Calculated properties

[ωB97X-D3(BJ)] gaseous GeH3Cl⁻, doublet, anion of: chlorogermane: min. Ge-H distance (centre to ligand) = 1.558 angstrom, longest center-to-ligand Ge–H distance = 1.615 angstrom, Ge–Cl interatomic distance = 2.647 angstrom, Cl-Ge-H bond angle (min.) = 94 °, θ_max(Cl–Ge–H) = 155 °, minimum H-Ge-H angle = 101 °